Task: estimate the r2SCAN with spin–orbit coupling result for MnPd3 (I4/mmm).
Answer: orbital moment μL of Mn for spins parallel to the c axis 0.014 μB and μ_orb of Mn (spins ∥ a) 0.016 μB

Task: estimate the r2SCAN with spin–orbit coupling result for Ca4Mn3RuSi4 (P-4m2).
Answer: orbital moment μL of Ru for spins parallel to the c axis 0.021 μB and μ_orb of Ru (spins ∥ a) 0.013 μB

Task: estimate the r2SCAN with spin–orbit coupling result for Fe5RhPd4 (P4/mmm, tetragonal).
Answer: orbital moment μL of Rh for spins parallel to the c axis 0.061 μB and μ_orb of Rh (spins ∥ a) 0.054 μB

Q: What does r2SCAN with spin–orbit coupling give for CsFeCr2O8 (C2/m, monoclinic)?
A: The m_orb(Fe) for M ∥ [101] is 0.014 μB and the orbital magnetic moment of iron with spins along the b axis is 0.013 μB.

Task: estimate the r2SCAN with spin–orbit coupling result for MnHfO4 (P2/c, monoclinic).
Answer: orbital magnetic moment of manganese with spins along the b axis -0.019 μB and μ_orb of Mn (spins ∥ [0.09 0 1]) -0.018 μB

Q: What does r2SCAN with spin–orbit coupling give for Cu2NiSe2 (Ibam, orthorhombic)?
A: The orbital magnetic moment of selenium with spins along the b axis is -0.002 μB, the μ_orb of Cu (spins ∥ a) is 0.001 μB, the μ_orb of Ni (spins ∥ a) is 0.047 μB and the μ_orb of Se (spins ∥ a) is 0.001 μB.

Q: What does r2SCAN with spin–orbit coupling give for CrZn5 (P-62m, hexagonal)?
A: The orbital moment μL of Cr for spins parallel to the c axis is -0.013 μB and the μ_orb of Cr (spins ∥ a) is -0.014 μB.

Q: What does r2SCAN with spin–orbit coupling give for WFe3 (P4/mmm, tetragonal)?
A: The orbital moment μL of W for spins parallel to the c axis is 0.037 μB and the μ_orb of W (spins ∥ a) is 0.052 μB.

Q: What does r2SCAN with spin–orbit coupling give for LaCoRu2B2 (Cmmm, orthorhombic)?
A: The μ_orb of Co (spins ∥ [1 −0.85 0]) is 0.036 μB, the μ_orb of Ru (spins ∥ [1 −0.85 0]) is 0.004 μB and the orbital moment μL of Ru for spins parallel to the c axis is 0.008 μB.

Q: What does r2SCAN with spin–orbit coupling give for Y2HfCo9 (R-3m, rhombohedral)?
A: The orbital moment μL of Y for spins parallel to the c axis is -0.014 μB, the orbital moment μL of Hf for spins parallel to the c axis is -0.045 μB, the μ_orb of Y (spins ∥ a) is -0.016 μB and the μ_orb of Hf (spins ∥ a) is -0.045 μB.

Task: estimate the r2SCAN with spin–orbit coupling result for Fe6GaGe (P4/mmm, tetragonal).
Answer: orbital moment μL of Ga for spins parallel to the c axis -0.002 μB and μ_orb of Ga (spins ∥ a) -0.001 μB

Task: estimate the r2SCAN with spin–orbit coupling result for Mn2Se3S (P-3m1).
Answer: orbital moment μL of Se for spins parallel to the c axis 0.015 μB and μ_orb of Se (spins ∥ a) 0.015 μB

Task: estimate the r2SCAN with spin–orbit coupling result for CrMn6SnN2 (P4/mmm, tetragonal).
Answer: orbital moment μL of Cr for spins parallel to the c axis -0.014 μB, orbital moment μL of N for spins parallel to the c axis 0.000 μB, orbital magnetic moment of chromium with spins along the b axis -0.018 μB and orbital magnetic moment of nitrogen with spins along the b axis 0.002 μB

Q: What does r2SCAN with spin–orbit coupling give for V3WTe7Se (R3m, rhombohedral)?
A: The μ_orb of Se (spins ∥ a) is 0.007 μB.

Q: What does r2SCAN with spin–orbit coupling give for ZrCo2RuB (P4/mmm)?
A: The orbital moment μL of Co for spins parallel to the c axis is 0.020 μB, the orbital moment μL of B for spins parallel to the c axis is -0.003 μB and the μ_orb of B (spins ∥ a) is 0.001 μB.

Task: estimate the r2SCAN with spin–orbit coupling result for Y2MnCuC (P4/mmm, tetragonal).
Answer: orbital moment μL of Mn for spins parallel to the c axis 0.003 μB and μ_orb of Mn (spins ∥ a) 0.004 μB

Q: What does r2SCAN with spin–orbit coupling give for MnFe (Pmma, orthorhombic)?
A: The orbital magnetic moment of manganese with spins along the b axis is 0.006 μB, the orbital magnetic moment of iron with spins along the b axis is 0.048 μB, the μ_orb of Mn (spins ∥ a) is 0.006 μB and the μ_orb of Fe (spins ∥ a) is 0.049 μB.

Task: estimate the r2SCAN with spin–orbit coupling result for BaMgMnTe3 (Cmcm).
Answer: μ_orb of Mn (spins ∥ [1 −0.01 0]) 0.036 μB and μ_orb of Mn (spins ∥ [0.11 1 0]) 0.034 μB

Q: What does r2SCAN with spin–orbit coupling give for CoIr2Pd (R-3m, rhombohedral)?
A: The orbital moment μL of Ir for spins parallel to the c axis is 0.022 μB, the μ_orb of Co (spins ∥ a) is 0.064 μB and the μ_orb of Ir (spins ∥ a) is 0.065 μB.

Q: What does r2SCAN with spin–orbit coupling give for elpasolite-type (NH4)2NaFeF6?
A: The orbital moment μL of Fe for spins parallel to the c axis is 0.012 μB and the μ_orb of Fe (spins ∥ a) is 0.012 μB.

Q: What does r2SCAN with spin–orbit coupling give for CaMnAl4 (Pmma, orthorhombic)?
A: The orbital magnetic moment of manganese with spins along the b axis is 0.021 μB and the μ_orb of Mn (spins ∥ a) is 0.020 μB.

Q: What does r2SCAN with spin–orbit coupling give for SnTcF6 (R-3)?
A: The orbital moment μL of Tc for spins parallel to the c axis is -0.051 μB, the orbital moment μL of F for spins parallel to the c axis is 0.003 μB, the μ_orb of Tc (spins ∥ a) is -0.054 μB and the μ_orb of F (spins ∥ a) is 0.003 μB.

Task: estimate the r2SCAN with spin–orbit coupling result for FeCoSi2 (P21).
Answer: μ_orb of Fe (spins ∥ [−0.81 0 1]) 0.012 μB, μ_orb of Co (spins ∥ [−0.81 0 1]) 0.006 μB, μ_orb of Fe (spins ∥ [1 0 0.81]) 0.005 μB and μ_orb of Co (spins ∥ [1 0 0.81]) 0.011 μB

Q: What does r2SCAN with spin–orbit coupling give for NbFeAl2 (P4/mmm, tetragonal)?
A: The orbital moment μL of Fe for spins parallel to the c axis is 0.039 μB and the μ_orb of Fe (spins ∥ a) is 0.038 μB.